First-principles data

Formula; Symmetry; System; Method; Remark; Result
Ru3Os; P6_3/mmc; (0001) surface plane; r2SCAN; -; workfunction 5.14 eV
Cs2AgCd; R3m; -; vdW-DF3-opt2; -; mean atomic volume 51.1 Å³ per atom
TaRu2; Pnma; -; r²SCAN+rVV10; -; mean atomic volume 14.9 Å³ per atom
hafnon (HfSiO4); -; -; evGW0 from r²SCAN; -; minimum direct band gap (evGW0) 8.99 eV
Li2Cr(CO3)(PO4); P2_1; -; derived from Berry phases under strain for piezoelectricity (r²SCAN+U, with HSE06's ε∞); -; piezoelectric sensing figure of merit of a clamped film 3.7 GV/m
ZnPt3O6; Cmmm; -; r2SCAN; -; mean atomic volume 11.2 Å³ per atom
Mg2SeS; R-3m; -; G0W0@r²SCAN (with r²SCAN's spin-orbit coupling added); -; "calculated lowest direct G₀W₀ quasiparticle gap including SOC 4.53 eV; calculated Eg,dir − Eg (G0W0+SOC) 0.77 eV"
Zr3SnO8; P1; -; r2SCAN; -; net spin moment 0.00 μ_B/atom
CaAu2; Imma; (031) surface; r²SCAN+rVV10; -; workfunction 3.29 eV
LaIr5; P6/mmm; -; r²SCAN, for the best-conducting or the mean polarisation; -; lowest plasmon energy for the electric field along the most conductive direction or averaged over directions 8.21 eV
antiperovskite La3InO; Pm-3m; -; r2SCAN; -; "crystallographic density Dx 6.92 g cm⁻³; energy relative to the most stable decomposition products -64 meV per atom; cohesive energy 5.00 eV atom⁻¹; N(EF) 0.53 per eV per atom"
ZrOSe; P213; (111) surface; r2SCAN; -; specific surface energy 0.72 J/m^2
YNi4Cu8; I4/mmm; (210) surface, no spin; r2SCAN; -; specific surface energy 1.91 J/m^2
Ca3Ga3N5; P-1; -; r2SCAN; -; "crystallographic density Dx 4.37 g cm⁻³; energy relative to the most stable decomposition products 37 meV per atom; cohesive energy 4.35 eV atom⁻¹"
GaAlSb2; P-4m2; -; G0W0@r²SCAN; -; calculated smallest vertical QP gap minus fundamental QP gap (G₀W₀ without e–h interaction) 0.15 eV
Ba3Ir2O9; R-3c; temperature: 300; HSE06; without scattering by spins; "highest principal lattice thermal conductivity at 300 K from the Peierls–Boltzmann equation with the HSE06 hybrid functional 1.04 W/(m K); mean phonon thermal conductivity κph at 300 K for isotopically pure material (Boltzmann transport, HSE06) 0.99 W/(m K); a-axis lattice thermal conductivity at 300 K (BTE, HSE06) 0.96 W/(m K); κph,b (300 K, HSE06 BTE) 0.96 W/(m K); BTE-predicted c-direction phonon thermal conductivity κph at 300 K in HSE06 1.04 W/(m K)"
Zn2SiO4; I-42d; -; r²SCAN with the gap of HSE06, with independent particles; -; maximum principal index of refraction at λ = 1550 nm 1.74
Ti3Nb2Mo; P21/m; -; PBEsol; -; electrical resistivity of a square nanowire 8 nm wide at 300 K 57.2 μΩ-cm
BiGeTe3; P-31m; -; r²SCAN+D4; -; "r2SCAN phonon thermal conductivity in the a direction at 300 K from Boltzmann transport theory 2.69 W/(m K); r2SCAN lattice thermal conductivity κL in the b direction at 300 K from the phonon Boltzmann equation 2.69 W/(m K); κL,c(300 K) from DFT (r2SCAN) + phonon BTE 0.72 W/(m K); four-phonon (4ph) share of scattering among the phonons responsible for heat transport at 300 K from the Peierls–Boltzmann equation in r2SCAN 7.9 %; thermal-conductivity-weighted median phonon mean free path at 300 K from r2SCAN BTE calculations 48.2 nm; directionally averaged lattice thermal conductivity κl at 300 K for a monoisotopic composition (Peierls–Boltzmann equation, r2SCAN) 2.05 W/(m K)"
Cu2InAlS4; I-4; temperature: 600, bands: hse06, doping: 19; Boltzmann transport at a constant relaxation time (r²SCAN's bands fitted to HSE06's, with spin-orbit coupling); -; "Seebeck coefficient at 600 K and an electron concentration of 10¹⁹ cm⁻³ in the constant relaxation time approximation -204 μV/K; electron conductivity effective mass at 600 K and a carrier concentration of 10¹⁹ cm⁻³ 0.26 m_0; n-type complexity factor Nv*K* at 600 K and n = 10¹⁹ cm⁻³ 0.8; doping-optimized n-type power factor at 600 K for a 10 fs scattering time 5.1 μW/(cm K²); peak thermoelectric power factor (PF) for electrons along the most favorable axis at 600 K with a constant relaxation time of 10 fs 5.3 μW/(cm K²); n-type power factor anisotropy at 600 K (best-axis peak over worst-axis value at the same doping) 1.2"
ZnCo2S4; Fd-3m; -; Boltzmann equation in r²SCAN; -; "off-diagonal fraction κOD/κL at 300 K (BTE, r2SCAN) 1.27 %; ratio of maximum to minimum directional lattice thermal conductivity at 300 K from the Boltzmann transport equation with the r2SCAN functional 1.00; minimum principal component of κph(300 K) from the BTE at the r²SCAN level 27.50 W/(m K); mean relative phonon linewidth at 300 K (r2SCAN) 0.5 %; average lattice thermal conductivity at 300 K (r2SCAN) 27.5 W/(m K)"
Zn3In2Te6; R3; -; r²SCAN+U; -; mean atomic volume 32.3 Å³ per atom
ZnSiAsP; Cc; temperature: 300; r²SCAN+rVV10; -; κL,c(300 K) from DFT (r2SCAN) + phonon BTE 24.04 W/(m K)
TcSb2; Pnnm; -; r2SCAN; -; "crystallographic density Dx 8.42 g cm⁻³; energy relative to the most stable decomposition products 38 meV per atom; cohesive energy 3.84 eV atom⁻¹; N(EF) 0.31 per eV per atom"